DFT results

TlIn$_{15}$Sn$_{16}$O$_{56}$ (No. 166) by HSE06 => calculated band gap with spin-orbit coupling 1.84 eV
Rb3Ti8O8N4 (P21/m) by r²SCAN => calculated band gap 0.00 eV
LiCrHfS$_{4}$ (No. 74) by r²SCAN => energy of formation -1.51 eV/atom
Sr$_{3}$MnFeO$_{6}$ (No. 63) by r²SCAN+U => energy of formation -2.61 eV/atom
ScCoGe (No. 139) by r²SCAN => shear modulus 61 GPa, Young's modulus 154 GPa
Sc$_{9}$Al (No. 38) by r²SCAN => volume 23.9 Å³/atom
LiCuGa$_{2}$O$_{4}$ (010) surface (No. 7) by r²SCAN => ionization energy 4.67 eV
Ti$_{4}$NiCd$_{4}$ (210) surface (No. 139) by r²SCAN => work function 3.61 eV
Hf3NiPt2AlSnSb (Imm2) by r²SCAN => bulk modulus 147 GPa
TaNiB (001) surface (No. 62), spin polarisation off by r²SCAN => surface energy 3.47 J/m2
KCr22S36 (P-1) by r²SCAN (remark: the magnetic order is undecided) => largest atomic moment 2.79 μB, magnetisation 0.55 T, size of the spin polarisation at Fermi level 100 %, lead of parallel spins over the best other order -2 meV per magnetic atom
Ti$_{4}$WC$_{4}$N (10$\bar{1}$10) surface (No. 166) by learned potential, on a structure that it relaxed and DFT didn't => adsorption energy of H by a learned potential, on a structure that it relaxed and DFT didn't -0.10 eV, adsorption energy of N by a learned potential, on a structure that it relaxed and DFT didn't 0.15 eV, adsorption energy of H less that of N by a learned potential, on a structure that it relaxed and DFT didn't -0.26 eV
LaY$_{3}$Ge$_{3}$ (No. 161) by r²SCAN => density 5.70 g/cm³, energy above competing phases 19 meV/atom, cohesive energy 4.97 eV/atom, states at Fermi level 0.04 per eV per atom
Hf$_{2}$In$_{2}$N (No. 194) by r²SCAN => shear modulus 66 GPa, Young's modulus 167 GPa
YZr$_{2}$VO$_{8}$ (No. 121) by r²SCAN => energy of formation -3.46 eV/atom
NaGe$_{2}$SiP$_{3}$ (No. 26) by the study of doping limits (r²SCAN, against HSE06's band edges) => p-type doping limit above the valence-band top 0.65 eV, n-type doping limit below the conduction-band bottom 0.16 eV, lower doping limit 0.16 eV
Co$_{2}$NiIr (001) surface (No. 63) by r²SCAN (remark: on (001), C next to Ir, H to Co, Ir and Ni) => energy of CH4's fragments side by side in r2SCAN -0.17 eV
BiSnI$_{5}$ (No. 12) by r²SCAN+rVV10 => density 5.40 g/cm³, energy above competing phases 9 meV/atom, cohesive energy 2.41 eV/atom
Cu$_{2}$VO$_{4}$ (No. 141) by r²SCAN => largest atomic moment 0.41 μB, magnetisation 0.15 T, size of the spin polarisation at Fermi level 100 %, lead of parallel spins over the best other order 7 meV per magnetic atom
Sc2RuGa (Fm-3m), (110) surface by r²SCAN => work function 3.81 eV
Hf$_{3}$CO (No. 160) by r²SCAN => energy of formation -1.55 eV/atom
CaThPd$_{6}$B (No. 160) by r²SCAN => net moment 0.00 μB/atom
Cd$_{2}$Si$_{3}$Se$_{8}$ (101) surface (No. 81) by r²SCAN => surface energy 0.42 J/m2
SrCaFeAlO5 (P2_12_12_1) by r²SCAN => shear modulus 64 GPa, Young's modulus 163 GPa
Bi$_{23}$MoSe$_{30}$S$_{6}$ (No. 8) by r²SCAN+rVV10 => shear modulus 18 GPa, Young's modulus 46 GPa
ordered In$_{0.5}$Al$_{0.5}$S (No. 15), carriers: holes by HSE06 with spin-orbit coupling where it matters, averaged at 300 K, over all directions => mean hole mass in HSE06 1.23 mₑ
Al$_{5}$Ge (110) surface (No. 65) by r²SCAN => surface energy 0.83 J/m2
Y$_{3}$ZrPt$_{12}$ (No. 123) by r²SCAN => volume 16.9 Å³/atom
TaMoB3 (Cmcm) by r²SCAN => density 10.69 g/cm³, energy above competing phases 16 meV/atom, cohesive energy 7.04 eV/atom, states at Fermi level 0.28 per eV per atom
CsNa$_{2}$VS$_{4}$ (No. 121) by r²SCAN => bulk modulus 24 GPa
Zr$_{5}$Sn$_{3}$N (No. 193) by r²SCAN => density 7.67 g/cm³, energy above competing phases -14 meV/atom, cohesive energy 5.71 eV/atom, states at Fermi level 0.50 per eV per atom
Os$_{5}$As$_{4}$S$_{6}$ (No. 14), elements: metals by r²SCAN => energy of the cheapest swap of two unlike atoms 4.98 eV